Calculated properties

La₃Ru₂Pd (P4/mmm, no. 123) / r2SCAN / elastic constant (C11): 136 GPa / elastic constant (C12): 48.7 GPa / elastic constant (C13): 68.7 GPa / elastic constant (C33): 143 GPa / elastic constant (C44): 13.2 GPa / elastic constant (C66): 9.3 GPa
CrTeSe₄ (C2/m, no. 12) / r2SCAN+rVV10 / elastic constant (C44): 43.1 GPa / elastic constant (C55): 27.5 GPa / elastic constant (C66): 13.1 GPa / elastic constant (C15): -17.7 GPa / elastic constant (C25): -1.0 GPa / elastic constant (C35): -29.0 GPa
BaGa₂Sn₃ (P6/mmm, no. 191) / r2SCAN (remark: elastically unstable) / elastic constant (C11): 51.6 GPa / elastic constant (C12): 38.2 GPa / elastic constant (C13): 36.4 GPa / elastic constant (C33): 54.3 GPa / elastic constant (C44): -3.4 GPa
Mo2Mn21C6 (Fm-3m) / r2SCAN / elastic constant (C11): 300 GPa / elastic constant (C12): 80.6 GPa / elastic constant (C44): 117 GPa
AsI3F6 (P-1) / r2SCAN+rVV10 / elastic constant (C45): -0.4 GPa / elastic constant (C46): -0.1 GPa / elastic constant (C56): -0.9 GPa
cobaltoblödite (Na₂Co(SO₄)₂·4H₂O) / r2SCAN+U / elastic constant (C44): 22.0 GPa / elastic constant (C55): 20.7 GPa / elastic constant (C66): 28.4 GPa / elastic constant (C15): -1.4 GPa / elastic constant (C25): -1.0 GPa / elastic constant (C35): 2.1 GPa
BaMgIrGa₂ (P4/mmm, no. 123) / r2SCAN / elastic constant (C11): 209 GPa / elastic constant (C12): 18.0 GPa / elastic constant (C13): 14.4 GPa / elastic constant (C33): 160 GPa / elastic constant (C44): 21.7 GPa / elastic constant (C66): 27.3 GPa
Zr₄Rh₃Pt (Pm, no. 6) / r2SCAN / elastic constant (C44): 66.2 GPa / elastic constant (C55): 40.3 GPa / elastic constant (C66): 52.1 GPa / elastic constant (C15): -0.7 GPa / elastic constant (C25): -0.6 GPa / elastic constant (C35): 1.2 GPa
ZnNiTiO₄ (Imma, no. 74) / r2SCAN+U / elastic constant (C11): 264 GPa / elastic constant (C12): 107 GPa / elastic constant (C13): 156 GPa / elastic constant (C22): 349 GPa / elastic constant (C23): 134 GPa / elastic constant (C33): 237 GPa
AuSbSe (C2/c, no. 15) / r2SCAN+rVV10 / elastic constant (C11): 91.3 GPa / elastic constant (C12): 38.0 GPa / elastic constant (C13): 17.8 GPa / elastic constant (C22): 45.9 GPa / elastic constant (C23): 13.6 GPa / elastic constant (C33): 126 GPa
Rb₂CuCr₄O₁₄·2H₂O (P1̄, no. 2) / r2SCAN / elastic constant (C44): 8.9 GPa / elastic constant (C55): 8.7 GPa / elastic constant (C66): 12.3 GPa / elastic constant (C14): 0.7 GPa / elastic constant (C15): 1.2 GPa / elastic constant (C16): 5.7 GPa
K₄SiS₄ (P4₂/nmc, no. 137) / r2SCAN+rVV10 / elastic constant (C11): 38.7 GPa / elastic constant (C12): 25.7 GPa / elastic constant (C13): 16.1 GPa / elastic constant (C33): 39.8 GPa / elastic constant (C44): 8.6 GPa / elastic constant (C66): 23.4 GPa
ZnP₂S₆ (C2/c, no. 15) / r2SCAN / elastic constant (C46): 3.2 GPa
La₆N₅S (C2/m, no. 12) / r2SCAN / elastic constant (C44): 59.4 GPa / elastic constant (C55): 66.1 GPa / elastic constant (C66): 50.2 GPa / elastic constant (C15): -5.5 GPa / elastic constant (C25): 3.8 GPa / elastic constant (C35): -1.0 GPa
Zr₃NbC₄ (Cmmm, no. 65) / r2SCAN / elastic constant (C44): 181 GPa / elastic constant (C55): 204 GPa / elastic constant (C66): 182 GPa
Ag₂AuSbS₄ (Pmn2₁, no. 31) / r2SCAN / elastic constant (C11): 103 GPa / elastic constant (C12): 32.0 GPa / elastic constant (C13): 15.7 GPa / elastic constant (C22): 56.6 GPa / elastic constant (C23): 24.4 GPa / elastic constant (C33): 53.0 GPa
MgRhP (Pnma, no. 62) / r2SCAN / elastic constant (C44): 65.4 GPa / elastic constant (C55): 67.6 GPa / elastic constant (C66): 47.4 GPa
ScHfPt₄Si₂ (Amm2, no. 38) / r2SCAN / elastic constant (C44): 86.5 GPa / elastic constant (C55): 71.0 GPa / elastic constant (C66): 96.0 GPa
Y₃As₂Se (P3̄m1, no. 164) / r2SCAN / elastic constant (C11): 151 GPa / elastic constant (C12): 40.1 GPa / elastic constant (C13): 52.4 GPa / elastic constant (C33): 133 GPa / elastic constant (C44): 67.8 GPa / elastic constant (C14): 18.8 GPa
Ge₅SeS₄ (C2/m, no. 12) / r2SCAN / elastic constant (C11): 110 GPa / elastic constant (C12): 43.2 GPa / elastic constant (C13): 20.7 GPa / elastic constant (C22): 112 GPa / elastic constant (C23): 10.1 GPa / elastic constant (C33): 115 GPa
Ac₂NpN₂Te₂ (C2/m, no. 12) / r2SCAN+rVV10 / elastic constant (C46): 4.2 GPa
Pd₁₃Ga₅ (C2/m, no. 12) / r2SCAN / elastic constant (C44): 70.8 GPa / elastic constant (C55): 38.2 GPa / elastic constant (C66): 62.3 GPa / elastic constant (C15): 7.4 GPa / elastic constant (C25): 5.7 GPa / elastic constant (C35): -5.8 GPa
Ta₂NiSi₂ (C2/m, no. 12) / r2SCAN / elastic constant (C11): 372 GPa / elastic constant (C12): 175 GPa / elastic constant (C13): 136 GPa / elastic constant (C22): 352 GPa / elastic constant (C23): 168 GPa / elastic constant (C33): 402 GPa
YSiTe₃ (P3̄1m, no. 162) / r2SCAN+rVV10 / elastic constant (C11): 66.5 GPa / elastic constant (C12): 16.2 GPa / elastic constant (C13): 8.6 GPa / elastic constant (C33): 26.6 GPa / elastic constant (C44): 8.6 GPa / elastic constant (C15): 3.6 GPa